Formula & Space group & Case & Theory & Electron affinity [eV] \\
\hline
Al$_2$SiS & I$\bar{4}$2d & (110) face, t$_{film}$ = 7.8 Å & WC & 4.26 \\
Cd$_4$ZnSe$_2$Te$_3$ & Imm2 & (010) face, t$_{film}$ = 8.8 Å & sX-LDA & 4.15 \\
gallium(III) sulfide & - & two-dimensional (2D) nanosheet & HISS & 4.20 \\
SnPtSe$_4$ & C2/m & two-dimensional (2D) nanosheet, 3L & rev-vdW-DF2 & 5.16 \\
ZrRhAs & F$\bar{4}$3m & (110) face, t$_{film}$ = 10.7 Å & HSE & 3.54 \\
Sr$_2$TeBr$_2$ & P$\bar{3}$m1 & (11$\bar{2}$0) face, t$_{film}$ = 7.1 Å & GGA-PBEsol & 2.32 \\
tetragonal YNbO4 & I41/a & (001) surface, 10.9 Å film & LDA & 3.80 \\
Cs$_2$TlSb & Imm2 & (100) face, t$_{film}$ = 11.5 Å & HSE & 1.65 \\